First-principles data

## Cd3NCl2I (Pm)
rVV10 results
remark: doubtful
directional harmonic mean hole mass ⟨1/m<sub>h</sub>*⟩⁻¹: 0.340 m₀

## monoclinic indium gallium bismuth sulfide InGaBi<sub>2</sub>S<sub>2</sub> (Cm, no. 8)
rVV10 results
remark: without LO-TO splitting
top zone-centre optical mode: 260 1/cm

## triclinic NbAsP (P-1, no. 2)
r2SCAN+D3(BJ)-ATM results
cell volume per atom: 17.0 Å3/atom

## rhombohedral calcium platinum gallium oxide Ca<sub>2</sub>PtGaO<sub>6</sub> (R-3, no. 148)
r2SCAN results
formation energy from the elements: -2.03 eV per atom

## tetragonal silver mercury indium sulfide AgHg<sub>2</sub>InS<sub>4</sub> (I-42m, no. 121), +3% strain applied along the [001] axis
r2SCANh results
cell volume per atom: 25.3 Å3/atom

## monoclinic BiSb<sub>3</sub>S<sub>4</sub>Te<sub>2</sub> (Cm, no. 8), +1% strain applied along the [010] axis
rVV10 results
cell volume per atom: 28.4 Å3/atom

## monoclinic Hf<sub>4</sub>Al<sub>2</sub>SiGe<sub>3</sub> (Cm, no. 8)
r2SCAN+SOC results
density of states within about 0.4 eV of the Fermi energy: 0.363 states/eV per atom
enthalpy of mixing ΔH<sub>mix</sub> from the Immm end members Hf<sub>2</sub>AlSi<sub>2</sub> and Hf<sub>2</sub>AlGe<sub>2</sub>: 4.218 meV per atom

## hexagonal InTi<sub>5</sub> intermetallic (P-6m2, no. 187), under an applied pressure of 10 GPa
LAK results
calculated VBM–CBM gap: 0.00 eV